First-principles data

Compound & Space group & Functional & Remark & Energy of mixing from NbPtS3Se and NbPtS3Te in the Pm structure [meV/atom] \\
\hline
ordered NbPtS₃Te₀.₅Se₀.₅ & Cm & LDA & doubtful: it includes the strain energy of another functional's geometry & 1.432 \\